Computed values

DFT-PBE predicts that YNi$_9$Cd$_2$ in P6$_3$/mmc has a formation energy from the elements of -0.16 eV/atom.
revTPSS predicts that WSnGe$_2$O$_8$ in P2/m (remark: doubtful: it includes the strain energy of another functional's geometry) has a formation energy from the elements of -1.66 eV/atom.
SevenNet-0 (machine-learned potential) predicts that LaBiGa$_2$O$_6$ in P$\bar{3}$m1 has a second-order elastic constant C$_{44}$ of 80.69 GPa.
DFT-PBEsol gives Al5P2As3 in Cm a harmonic average of the effective mass of holes over crystal directions of 0.281 m0.
DFT-PBEsol predicts that rock-salt LaS in Fm-3m (remark: without LO-TO splitting) has a highest phonon wavenumber at q = 0 (without LO–TO splitting) of 268 1/cm.
mBJ predicts that ordered Si$_{1.5}$Ge$_{1.5}$N$_4$ in Pm (remark: doubtful) has a harmonic average of the effective mass of holes over crystal directions of 1.769 m0.
PET-OMat-S (machine-learned potential) gives β-silicon nitride (strained +4.5% in shear between [1$\bar{1}$00] and [11$\bar{2}$0]) a strain-induced change in total energy of 7.506 meV per atom and a shearing stress of 5.013 GPa.
PBE0@PBE predicts that In$_2$AlP$_3$ in Imm2 has a calculated bandgap of 2.70 eV.